We ran PBEsol on HSE06 geometries on an O vacancy with added N (charge +5; 1.6 Å into the amorphous In2O3 from the interface; nearest its centre are N at 0.0 Å, O at 1.2 Å and O at 1.2 Å) in a stack of bilayer of a-HfO₂ on top of a-In₂O₃ (remark: atoms' shifts narrowly missed their lab check; one small model of the interface; includes a wider rearrangement of the stack; atoms move off their sites) and found that its initial-state O 1s binding-energy shift caused by the defect (one atom 1.2 Å from the defect's centre, the lower in value of 2 sorts there) is 3.46 eV, its initial-state O 1s binding-energy shift caused by the defect (one atom 1.2 Å from the defect's centre, the higher in value of 2 sorts there) is 3.61 eV, its initial-state In 3d binding-energy shift caused by the defect (one atom 2.3 Å from the defect's centre) is 0.79 eV, its initial-state O 1s binding-energy shift caused by the defect (one atom 2.4 Å from the defect's centre) is 0.85 eV, its initial-state O 1s binding-energy shift caused by the defect (one atom 2.5 Å from the defect's centre) is 1.28 eV and its initial-state O 1s binding-energy shift caused by the defect (one atom 3.0 Å from the defect's centre) is 0.33 eV.
We ran PBEsol on HSE06 geometries on an O vacancy with 2 Al in place of Hf and Zr beside it (charge -2; 1.0 Å into the orthorhombic Hf0.5Zr0.5O2 from the interface; nearest its centre are O at 1.9 Å, Si at 1.9 Å and Al at 2.0 Å) in a stack of orthorhombic Hf₀.₅Zr₀.₅O₂(100)/amorphous SiO₂ stack (remark: atoms' shifts narrowly missed their lab check; one small model of the interface; the alloy is an ordered stand-in) and found that its initial-state O 1s binding-energy shift caused by the defect (one atom 1.9 Å from the defect's centre) is -0.82 eV, its initial-state Si 2p binding-energy shift caused by the defect (one atom 1.9 Å from the defect's centre) is -1.39 eV, its initial-state O 1s binding-energy shift caused by the defect (one atom 2.1 Å from the defect's centre) is -0.57 eV, its initial-state O 1s binding-energy shift caused by the defect (one atom 2.6 Å from the defect's centre, the 3rd highest in value of 3 sorts there) is -0.59 eV, its initial-state O 1s binding-energy shift caused by the defect (one atom 2.6 Å from the defect's centre, the 2nd highest in value of 3 sorts there) is -0.48 eV and its initial-state O 1s binding-energy shift caused by the defect (one atom 2.6 Å from the defect's centre, the highest in value of 3 sorts there) is -0.41 eV.
When an O vacancy (charge +2; 2.4 Å into the amorphous InGaZnO4 from the interface; nearest its centre are O at 2.1 Å, In at 2.2 Å and O at 2.4 Å) in a stack of bilayer of a-HfO₂ on top of a-InGaZnO₄ is calculated with PBEsol on HSE06 geometries (remark: atoms' shifts narrowly missed their lab check; one small model of the interface; includes a wider rearrangement of the stack; atoms move off their sites), the initial-state O 1s binding-energy shift caused by the defect (one atom 2.1 Å from the defect's centre) is -0.27 eV, the initial-state In 3d binding-energy shift caused by the defect (one atom 2.2 Å from the defect's centre) is 0.46 eV, the initial-state O 1s binding-energy shift caused by the defect (one atom 2.4 Å from the defect's centre) is 0.75 eV, the initial-state O 1s binding-energy shift caused by the defect (one atom 2.7 Å from the defect's centre) is 0.29 eV, the initial-state In 3d binding-energy shift caused by the defect (one atom 2.7 Å from the defect's centre) is 0.49 eV and the initial-state O 1s binding-energy shift caused by the defect (one atom 2.9 Å from the defect's centre) is 0.60 eV.
When an O vacancy (charge +2; 5.9 Å into the monoclinic HfO2 from the interface; nearest its centre are O at 2.1 Å, Hf at 2.3 Å and Hf at 2.3 Å) in a stack of monoclinic HfO2(001) on amorphous SiO2 is calculated with PBEsol on HSE06 geometries (remark: atoms' shifts narrowly missed their lab check; one small model of the interface), the initial-state O 1s binding-energy shift caused by the defect (one atom 2.1 Å from the defect's centre) is 0.84 eV, the initial-state Hf 4f binding-energy shift caused by the defect (one atom 2.3 Å from the defect's centre, the 3rd highest in value of 3 sorts there) is 0.43 eV, the initial-state Hf 4f binding-energy shift caused by the defect (one atom 2.3 Å from the defect's centre, the 2nd highest in value of 3 sorts there) is 0.50 eV, the initial-state Hf 4f binding-energy shift caused by the defect (one atom 2.3 Å from the defect's centre, the highest in value of 3 sorts there) is 0.56 eV, the initial-state O 1s binding-energy shift caused by the defect (one atom 2.5 Å from the defect's centre, the lower in value of 2 sorts there) is 0.58 eV and the initial-state O 1s binding-energy shift caused by the defect (one atom 2.5 Å from the defect's centre, the higher in value of 2 sorts there) is 0.71 eV.
When Cl on O's site (2.4 Å into the amorphous HfO2 from the electrode's outer plane; nearest its centre are Cl at 0.0 Å, Hf at 2.4 Å and Hf at 2.5 Å) in a stack of a-HfO₂/a-SiO₂ between TiN(001) electrodes with 1.7 extra O atoms per nm² is calculated with PBEsol on r2SCAN geometries (remark: atoms' shifts narrowly missed their lab check; one small model of the interface; the stack has a lower, rebuilt form; includes a wider rearrangement of the stack), the initial-state O 1s binding-energy shift caused by the defect (one atom 3.1 Å from the defect's centre, the lower in value of 2 sorts there) is -0.28 eV, the initial-state O 1s binding-energy shift caused by the defect (one atom 3.1 Å from the defect's centre, the higher in value of 2 sorts there) is -0.03 eV, the initial-state N 1s binding-energy shift caused by the defect (one atom 3.2 Å from the defect's centre) is 0.13 eV, the initial-state O 1s binding-energy shift caused by the defect (one atom 3.3 Å from the defect's centre, the lower in value of 2 sorts there) is 0.35 eV, the initial-state O 1s binding-energy shift caused by the defect (one atom 3.3 Å from the defect's centre, the higher in value of 2 sorts there) is 0.68 eV and the initial-state Hf 4f binding-energy shift caused by the defect (one atom 3.3 Å from the defect's centre) is -0.19 eV.
We ran PBEsol on r2SCAN geometries on interstitial H (4.2 Å into the monoclinic HfO2(010) from the electrode's outer plane; nearest its centre are H at 0.0 Å, Hf at 2.0 Å and Hf at 2.0 Å) in a stack of monoclinic HfO2(010) between TiN(001) electrodes (remark: atoms' shifts narrowly missed their lab check; one small model of the interface; the stack has a lower, rebuilt form; includes a wider rearrangement of the stack; atoms move off their sites) and found that its initial-state O 1s binding-energy shift caused by the defect (one atom 2.7 Å from the defect's centre, the lower in value of 2 sorts there) is -0.33 eV, its initial-state O 1s binding-energy shift caused by the defect (one atom 2.7 Å from the defect's centre, the higher in value of 2 sorts there) is -0.12 eV, its initial-state O 1s binding-energy shift caused by the defect (one atom 2.8 Å from the defect's centre) is -0.03 eV, its initial-state O 1s binding-energy shift caused by the defect (one atom 3.3 Å from the defect's centre) is -0.09 eV, its initial-state O 1s binding-energy shift caused by the defect (one atom 3.4 Å from the defect's centre) is -0.08 eV and its initial-state O 1s binding-energy shift caused by the defect (one atom 3.5 Å from the defect's centre) is -0.04 eV.
We ran PBEsol on r2SCAN geometries on Nb on Hf's site (2.2 Å into the monoclinic HfO2(001) from the electrode's outer plane; nearest its centre are Nb at 0.0 Å, O at 1.9 Å and O at 2.0 Å) in a stack of Ti₃AlC–monoclinic HfO₂–Ti₃AlC junction with all three layers (001)-oriented (remark: atoms' shifts narrowly missed their lab check; one small model of the interface; the stack's own moments are left out) and found that its initial-state O 1s binding-energy shift caused by the defect (one atom 1.9 Å from the defect's centre) is 0.58 eV, its initial-state O 1s binding-energy shift caused by the defect (mean over 2 atoms 2.0 Å from the defect's centre) is 0.17 eV, its initial-state Al 2p binding-energy shift caused by the defect (one atom 2.7 Å from the defect's centre) is -0.39 eV, its initial-state O 1s binding-energy shift caused by the defect (one atom 2.7 Å from the defect's centre) is -0.61 eV, its initial-state Ti 2p binding-energy shift caused by the defect (one atom 2.9 Å from the defect's centre) is -0.18 eV and its initial-state Ti 2p binding-energy shift caused by the defect (one atom 3.1 Å from the defect's centre) is -0.19 eV.
We ran PBEsol on HSE06 geometries on interstitial H (charge +1; 2.1 Å into the amorphous InGaZn4O7 from the interface; nearest its centre are H at 0.0 Å, O at 1.0 Å and O at 2.4 Å) in a stack of bilayer of a-Al₂O₃ on top of a-InGaZn₄O₇ (remark: atoms' shifts narrowly missed their lab check; one small model of the interface) and found that its initial-state O 1s binding-energy shift caused by the defect (one atom 3.0 Å from the defect's centre, the higher in value of 2 sorts there) is 0.29 eV, its initial-state Zn 2p binding-energy shift caused by the defect (one atom 3.0 Å from the defect's centre) is 0.12 eV and its initial-state O 1s binding-energy shift caused by the defect (one atom 3.1 Å from the defect's centre) is 0.21 eV.
When an O vacancy with added N (charge +1; 0.3 Å into the amorphous InGaZnO4 from the interface; nearest its centre are N at 0.0 Å, O at 1.5 Å and Si at 1.8 Å) in a stack of bilayer of a-SiO₂ on top of a-InGaZnO₄ is calculated with PBEsol on HSE06 geometries (remark: atoms' shifts narrowly missed their lab check; one small model of the interface; includes a wider rearrangement of the stack), the initial-state O 1s binding-energy shift caused by the defect (one atom 1.5 Å from the defect's centre) is 1.46 eV, the initial-state Si 2p binding-energy shift caused by the defect (one atom 1.8 Å from the defect's centre) is 0.35 eV, the initial-state Zn 2p binding-energy shift caused by the defect (one atom 1.9 Å from the defect's centre) is 0.60 eV, the initial-state In 3d binding-energy shift caused by the defect (one atom 2.3 Å from the defect's centre) is 0.28 eV, the initial-state O 1s binding-energy shift caused by the defect (one atom 2.7 Å from the defect's centre) is 0.17 eV and the initial-state Ga 2p binding-energy shift caused by the defect (one atom 2.7 Å from the defect's centre) is 0.28 eV.
When an O vacancy with added NH (charge 0; 0.6 Å into the amorphous Al2O3 from the interface; nearest its centre are H at 0.5 Å, N at 0.5 Å and Al at 2.0 Å) in a stack of amorphous Al2O3 on amorphous InGa3Zn2O8 is calculated with PBEsol on HSE06 geometries (remark: atoms' shifts narrowly missed their lab check; one small model of the interface; includes a wider rearrangement of the stack), the initial-state O 1s binding-energy shift caused by the defect (one atom 2.8 Å from the defect's centre, the 2nd highest in value of 3 sorts there) is -0.04 eV, the initial-state O 1s binding-energy shift caused by the defect (one atom 2.8 Å from the defect's centre, the highest in value of 3 sorts there) is 0.11 eV, the initial-state Al 2p binding-energy shift caused by the defect (one atom 2.9 Å from the defect's centre) is -0.49 eV, the initial-state O 1s binding-energy shift caused by the defect (one atom 3.0 Å from the defect's centre, the lower in value of 2 sorts there) is -0.07 eV, the initial-state O 1s binding-energy shift caused by the defect (one atom 3.0 Å from the defect's centre, the higher in value of 2 sorts there) is 0.13 eV and the initial-state In 3d binding-energy shift caused by the defect (one atom 3.0 Å from the defect's centre) is 0.01 eV.
We ran PBEsol on r2SCAN geometries on Si on Hf's site (3.0 Å into the amorphous HfO2 from the electrode's outer plane; nearest its centre are Si at 0.0 Å, O at 1.6 Å and O at 1.6 Å) in a stack of amorphous HfO₂ film with TaN(001) top and bottom electrodes and 4.8 × 10¹⁴ cm⁻² of extra oxygen (remark: atoms' shifts narrowly missed their lab check; one small model of the interface; the stack has a lower, rebuilt form; includes a wider rearrangement of the stack) and found that its initial-state O 1s binding-energy shift caused by the defect (one atom 1.6 Å from the defect's centre, the lower in value of 2 sorts there) is 0.31 eV, its initial-state O 1s binding-energy shift caused by the defect (one atom 1.6 Å from the defect's centre, the higher in value of 2 sorts there) is 0.37 eV, its initial-state O 1s binding-energy shift caused by the defect (one atom 1.7 Å from the defect's centre, the lower in value of 2 sorts there) is 0.28 eV, its initial-state O 1s binding-energy shift caused by the defect (one atom 1.7 Å from the defect's centre, the higher in value of 2 sorts there) is 0.48 eV, its initial-state Hf 4f binding-energy shift caused by the defect (one atom 2.9 Å from the defect's centre) is 0.05 eV and its initial-state N 1s binding-energy shift caused by the defect (one atom 3.1 Å from the defect's centre) is 0.05 eV.
We ran PBEsol on HSE06 geometries on an O vacancy (charge 0; 0.6 Å into the amorphous SiO2 from the SiO2/HfO2 interface nearest the channel's upper face; nearest its centre are Si at 1.5 Å, O at 2.2 Å and Hf at 2.3 Å) in a stack of HfO₂ on Si(110) with an interfacial SiO₂ layer (remark: atoms' shifts narrowly missed their lab check; one small model of the interface) and found that its initial-state O 1s binding-energy shift caused by the defect (one atom 2.9 Å from the defect's centre) is 0.01 eV, its initial-state O 1s binding-energy shift caused by the defect (one atom 3.1 Å from the defect's centre) is 0.10 eV, its initial-state O 1s binding-energy shift caused by the defect (mean over 2 atoms 3.2 Å from the defect's centre) is -0.03 eV, its initial-state Si 2p binding-energy shift caused by the defect (one atom 3.4 Å from the defect's centre) is 0.01 eV, its initial-state O 1s binding-energy shift caused by the defect (one atom 3.4 Å from the defect's centre) is -0.11 eV and its initial-state Si 2p binding-energy shift caused by the defect (one atom 3.5 Å from the defect's centre) is -0.15 eV.